First-principles data

- SrCo(SO4)2 [R-3]: r²SCAN+U bandgap pressure coefficient α_P -0.2 meV/GPa, calculated volume deformation potential of the band gap a_V 0.02 eV, calculated direct-gap volume deformation potential a_V 0.01 eV, fractional change in magnetic moment per fractional change in volume -0.01, bulk modulus of elasticity 65.8 GPa
- rhombohedral K3Ce3PuO8 [R-3m]: r²SCAN+U electron density-of-states effective mass 16 m_0, electron effective density of states (Nc) at 300 K 1.6e+21 per cm³, energy offset of the next same-spin conduction band 0.13 eV, m_dh* 27 m_0, N_v at 300 K 3.4e+21 per cm³, separation of the two highest valence bands in the VBM spin channel 0.02 eV
- triclinic Cm2SiO4(CO3) [P-1]: DFT (r2SCAN) total moment μ_tot 0.00 μB per formula unit
- tetragonal Ca2La4Sb3O2 [I4/mmm]: r²SCAN+rVV10 mean atomic volume 28 Å3/atom